Simulation summary

According to vdW-DF-cx, In2NAs (R3m) (on the lattice of In2NSb) has an electronic density of states near the Fermi level (within about 0.2 eV) of 0.287 states/eV per atom.

At the r2SCAN meta-GGA level, NiTiO3 (R32, no. 155) (-4.5% (0001) biaxial strain) (remark: not the ground state) shows a strain perpendicular to the (0001) plane of 4.279 %.

At the DFT (PBEsol) level, GeSi13 (Cm) shows a m_h* (harmonic average over directions) of 0.210 m0.

According to DFT (PBEsol), AuAsO2 (C2/m, no. 12) has a m_h* (harmonic average over directions) of 0.514 m0.

According to PET-OMat-S (machine-learned potential), YPt2Ge2 (P4/nmm, no. 129) (remark: doubtful: it relaxed to a cell whose proportions differ from the given one's by over 8%) has a lowest optical phonon frequency at Γ (imaginary shown as negative) of 46.30 cm^-1.

At the HSE06 hybrid DFT level, SrSnO3 (Imma, no. 74) shows an a-axis length of 5.718 Å, a b-axis lattice constant of 8.050 Å, a unit-cell edge length c of 5.756 Å, a volumetric mass density of 6.375 g/cc, a ⟨d_NN⟩ of 2.144 Å and a minimum first-shell coordination distance d_min of Sn of 2.054 Å. Experimentally, SrSnO3 (perovskite, Pnma) has a density of 6.434 g/cm³ (from unit-cell volume).

According to HISS, BaSrZrMnO6 (F-43m) (spins 120° spiral) has a magnetic moment of 0.00 μB/atom.

According to r2SCAN+D3(BJ), C6Cl4S4 (P21/c, no. 14) (+1.2% axial strain in the [001] direction) has a m_e* of 1.41 m0.

At the HISS level, Mn6CN2 (P-31m) (at 10 GPa) shows an electronic density of states near the Fermi level (within about 0.2 eV) of 0.195 states/eV per atom, a spin polarization near the Fermi level of 91.92 % and a highest spin magnetic moment among all atomic sites of 4.050 μ_B.

According to r2SCAN meta-GGA, Hf2GaN (P63/mmc) has an a-axis length of 3.205 Å, a unit-cell edge length c of 13.82 Å, a volumetric mass density of 11.90 g/cc and a ⟨d_NN⟩ of 2.398 Å.

At the r2SCAN meta-GGA level, Nb2V2Pt (Cm, no. 8) shows a volume of 15.5 A^3/atom.

According to DFT (PBEsol), SiC2N4 (Pn-3m, no. 224) (+1% (001) biaxial strain) has an E_strained − E_unstrained of -0.042 meV per atom and a half-trace of the in-plane stress tensor (compression negative) of -0.069 GPa.

According to HSEsol, Sc5InN6 (P4/mmm, no. 123) (-3% biaxial (001) strain at constant perpendicular cell length) has a calculated minimum direct energy gap of 0.973 eV.

According to r2SCAN meta-GGA, BaIrGe (P4/nmm) has an a-axis length of 4.205 Å, a unit-cell edge length c of 9.996 Å, a volumetric mass density of 7.557 g/cc and a ⟨d_NN⟩ of 2.766 Å.

At the rigid-ion Morse (force field) level, Ca2Ge3O8 (C2/m, no. 12) shows a lowest optical phonon frequency at Γ (imaginary shown as negative) of 102.2 cm^-1.

According to HSE06 hybrid DFT, ordered Cd0.4Hg0.6S0.4Te0.6 (Imm2, no. 44) (remark: doubtful: it includes the strain energy of another functional's geometry) has a formation energy from the elements of -0.16 eV per atom.